cubic perovskite strontium zirconate, geometry optimized under 5 GPa from a Pmmm cell
functional: GGA-PBEsol
enthalpy relative to the Pm-3m phase: 0.00 meV per atom